| crystal | symmetry | system | theory | remark | result | expt. |
|---|---|---|---|---|---|---|
| AuAgBiSe3 | P21/m | (010) surface, 8.2 Å film | DFT-HSE06 | - | electron affinity 4.11 eV | - |
| hexagonal Ga4Se3S | P-6m2 | V_Se⁰ (site 1 of 3), 48-atom cell | r²SCAN+D3(BJ) | - | mean outward displacement of first-shell atoms from the defect site -0.346 Å; largest host-atom relaxation distance 0.349 Å | - |
| hexagonal Ag2Sn | P-62m | V_Ag⁰ (13-fold site), 27-atom cell | DFT-PBEsol | - | electronic density of states near the Fermi level (within about 0.4 eV) 0.314 states/eV per atom | - |
| monoclinic Mg3Cd3SSe5 | Cm | Hg_Cd (site 2 of 3), 1 in 9 | DSH | - | calculated width of the largest electronic gap close to EF 3.087 eV; calculated electronic gap between occupied and empty levels 3.087 eV | - |
| tetragonal TiPd3Zn2 | P4/mmm | (101) surface, 11.0 Å film | DFT-r2SCAN | - | magnetization M 0.17 μB/atom | - |
| rh-indium oxide | - | - | DFT (LDA) | doubtful: it includes the strain energy of another functional's geometry | formation energy from the elements -1.87 eV per atom | formation enthalpy -925.92 kJ/mol, or -1.9193 eV/atom (α, 298 K) |
| L12 ScGa3 | Pm-3m | Cd_Ga, 1 in 24 | DFT-PBEsol | - | energy of substitution 0.35 eV | - |
| orthorhombic Ti3Sn | Pmmn | - | BEEF-vdW | - | calculated electronic band gap 0.00 eV | - |
| monoclinic In3Al3PAs5 | Pm | Si_As (site 3 of 5), 1 in 10 | DFT-PBEsol | doubtful | net spin magnetic moment per cell 0.185 μB; maximum site-projected spin moment 0.034 μB | - |
| tetragonal TaCoCuAl | P4mm | (110) surface, 4.0 Å film | DFT-HSE06 | - | calculated electronic band gap 0.00 eV | - |
| tetragonal PdFeCl4 | I-4 | Cr_Fe, 1 in 4 | r²SCAN+rVV10 | - | energy of substitution 0.11 eV | - |
| monoclinic BaAuNiF6 | C2 | - | MVS | - | maximum site-projected spin moment 1.772 μB | - |
| Sr2Mg2GaSn | P21/m | - | DFT-r2SCAN | - | formation energy from the elements -0.52 eV per atom | - |
| orthorhombic copper metasilicate (CuSiO3) | Pmma | Fe_Cu, 1 in 8 | r²SCAN+rVV10 | not the ground state | net spin magnetic moment per cell 11 μB; maximum site-projected spin moment 3.583 μB | - |
| monoclinic Mn4PSb3 | Pm | - | PBEsol+DMFT | - | largest local d moment surviving at long times in the paramagnet 2.268 μB; instantaneous d-shell moment (maximum over sites) 2.768 μB | - |
| Mg2SnSiP4 | I-4 | (100) surface, 14.5 Å film | N12-SX | - | calculated electronic band gap 1.78 eV | - |
| monoclinic Y3Zn9Al2 | C2/m | Y_Al⁰, 28-atom cell | DFT-r2SCAN | - | mean outward displacement of first-shell atoms from the defect site 0.123 Å; largest host-atom relaxation distance 0.218 Å | - |
| trigonal Ta4Nb4CN3 | P3m1 | N_i⁰, 48-atom cell, from the pure elements | PET-MAD-S 1.6 (machine-learned potential) | - | defect formation energy -2.69 eV | - |
| Ni2AgTe3 | P-3m1 | neutral Ag-on-Ni antisite (next to 6 Te), 36-atom cell | optB86b-vdW | - | electronic density of states near the Fermi level (within about 0.4 eV) 0.367 states/eV per atom | - |
| rhombohedral Mn2TiCrTe6 | R3 | Sn_Mn (next to 6 Te and 1 Ti), 1 in 8 | DFT-PBEsol | - | a 6.865 Å; c 17.66 Å; average nearest-neighbor distance at the 7-coordinate dopant site 2.962 Å; change in average atomic volume 3.493 % | - |
| rhombohedral Y6VO12 | R-3 | Cu_i⁰, 38-atom cell | DFT-HSE06 | - | net spin magnetic moment per cell 1 μB; maximum site-projected spin moment 0.719 μB | - |
| tetragonal Ir2Pt | I4/mmm | (100) surface, 9.6 Å film | DFT-HSE06 | - | electronic density of states near the Fermi level (within about 0.2 eV) 0.942 states/eV per atom | - |
| tetragonal La2Au3Zn4Ga | P-4m2 | - | DFT-HSE06 | - | electronic density of states near the Fermi level (within about 0.4 eV) 0.515 states/eV per atom | - |
| hexagonal Mg3ZnAl3Ge2 | P-62m | (10-10) surface, 5.8 Å film | DFT-r2SCAN | - | mean nearest-neighbour distance 2.656 Å; film thickness (nucleus to nucleus) 4.523 Å; shortest nearest-neighbor distance 2.594 Å | - |